an O vacancy near the interface of amorphous HfO2 on amorphous In3GaZn2O8, 2.5 Å into the amorphous In3GaZn2O8 from interface 1, at a site bonded to 3 In + 1 Zn by TASK (remark: one site in one model; shallow levels aren't counted; a lower structure may be missing) => energetically favored charge state with the Fermi level at the top of the valence band of amorphous In3GaZn2O8 2 e, stable charge state at the CBM of amorphous In3GaZn2O8 0.00 e